* the reaction cyclo[CH(SiCl3)CHCHCHCH]* → cyclo[CH(SiCl2)CHCHCHCH]* + Cl* on Mo/Si-terminated tetragonal MoSi2(110): optB88-vdW//rev-vdW-DF2 (remark: not checked against measurements) reaction energy with each species adsorbed separately -1.45 eV
* hydroxylated monoclinic HfO2 (-111) with terminal and bridging OH densities of 2.3 and 2.3 nm⁻² respectively, reaction OH* + NH3 → NH2* + H2O (surface group's replacement), 1.31 nm² cell: RPBE//r²SCAN+rVV10 (remark: not checked against measurements; no saddle was found; the barrier may be largely the molecule's release from another site) transition-state energy above the adsorbed reactants 1.50 eV
* EtOH adsorbed on α-quartz SiO2(10-10) with 7.6 vicinal silanols per nm², coverage 0.76 per nm², intact: r²SCAN+rVV10 sum of the net atomic Bader charges over the adsorbate 0.04 e, adsorbate-induced shift of the vacuum level -0.28 eV
* TS for S penetration into the Al/Rh-terminated RhAl(110) surface, 1.3 S atoms/nm², between its most stable site on the surface and that 2.15 to 4.3 Å deep: rev-vdW-DF2 (remark: the saddle leads to a state with a displaced host atom) maximum host-atom displacement 0.99 Å, energy cost of distorting the host lattice 4.39 eV
* the transition state for diffusion of O into the Co/Si-terminated CoSi(100) surface, the most weakly bound atom of an adsorbed layer of 10.3 O atoms/nm² (8 per cell), with the others left on the surface, between its most stable site up to 2.15 Å deep and that 2.15 to 4.3 Å deep: rev-vdW-DF2 Δz of O from the topmost clean-surface atoms (positive outward) -2.88 Å, O–Si NN distance 1.68 Å, O–Co NN distance 1.83 Å, distance d_O–O to the nearest neighbouring O of the overlayer 4.36 Å, Bader charge of the oxygen atom -1.50 e
* CH3CHI on Rh(111) in the presence of preadsorbed acac (1.9 ligands/nm²), 1.57 nm² cell, acac: acetylacetonate: RPBE//rev-vdW-DF2 (remark: the same calculation in rev-vdW-DF2 missed its lab check on clean surfaces) energy of formation from CH4(g), HI(g) and H2(g) 2.29 eV
* bare ruthenium (0001) substrate, band of the umbrella of CH3 bonded to three Ru (one mode per cell) at the reacting site after the step OMe* → O* + CH3* (earlier: OMe is adsorbed alone), 1.0 nm² cell: r²SCAN+rVV10 (remark: not checked against measurements; the product may have lower forms) infrared intensity per cell for polarization perpendicular to the surface 19 km/mol
* hexagonal La2O3 in P-3m1, trigonal, substitutional Cr impurity at the La site (Cr_{La}), net spin 0 μB at charge +3 and 1 μB at charge +2: HSE06 hybrid DFT (remark: from an extrapolated curve; such barriers missed their lab check, and real ones can be far lower) classical electron capture barrier at charge +3 from the configuration coordinate diagram 2.20 eV